Computed values

crystal, symmetry, system, functional, remark, result
CoCu, P-6m2, "(11-20) surface, 7.4 Å film", PBEsol, doubtful, spin polarisation near the Fermi level -74.25 %
Ni3Fe, -, "(111)-cut slab, about 8 Å thick", revPBE, doubtful, spin polarisation near the Fermi level -67.36 %
Fe3Pt, -, "(111) film, about 9 Å thick", PW91, doubtful, spin polarisation near the Fermi level -75.44 %
VSnSe4, "C2/m, No. 12", "2D form, 2 layers", r2SCAN, doubtful, spin polarisation near the Fermi level 63.97 %
TiMoS3Te, "P3m1, No. 156", -, r2SCAN, doubtful, spin polarisation near the Fermi level 19.56 %
NiCu, "P-6m2, No. 187", "Fe substitutional on Ni (site 3 of 3), 6.67% Fe", PBEsol, doubtful, spin polarisation near the Fermi level -43.00 %
orthorhombic CoTe2, -, "(0 0 1) slab, 9.8 Å film", PBE, -, spin polarisation near the Fermi level 8.19 %; largest spin moment on one atom 0.242 μB
PdNi2, "P-3m1, No. 164", "(11-20) slab, 3.9 Å film", PBEsol, -, spin polarisation near the Fermi level -77.71 %; largest spin moment on one atom 0.910 μB
FeIrCo12, "R-3, No. 148", -, PBEsol, -, spin polarisation near the Fermi level -40.62 %; largest spin moment on one atom 2.562 μB; energy of mixing from IrCo6 and FeCo6 in the R-3 structure -0.203 meV/atom
CeZnSbO, "P4/nmm, No. 129", "(1 0 0) slab, 6.1 Å film", PBEsol, -, spin polarisation near the Fermi level 84.31 %; largest spin moment on one atom 0.796 μB
MnAsO4, "Cmcm, No. 63", -, LDA, "doubtful: the average over energy may be far from the value at the Fermi level itself, and can even change the other way", spin polarisation near the Fermi level 97.18 %
rutile VO2, -, "(1 0 0) slab, 11.5 Å film", PBE+U, -, spin polarisation near the Fermi level 100 %; largest spin moment on one atom 1.401 μB
bcc Fe, "Im-3m, No. 229", "(1 1 1) slab, 7.3 Å film", PBE, -, spin polarisation near the Fermi level -4.74 %; largest spin moment on one atom 2.787 μB
NbCrP, "Pnma, No. 62", "(0 0 1) slab, 3.7 Å film", r2SCAN, "doubtful: differences from other cells or methods may come from unequal k-meshes, smearings or other settings", spin polarisation near the Fermi level -16.06 %
MnPtSb, F-43m, "Ga substituting for Sb, 1 in 8", PBEsol, "doubtful: the average over energy may be far from the value at the Fermi level itself, and can even change the other way", spin polarisation near the Fermi level 51.60 %
Ce2O3, -, "(0001)-cut slab, about 12 Å thick", PBEsol, -, spin polarisation near the Fermi level 97.06 %; largest spin moment on one atom 0.913 μB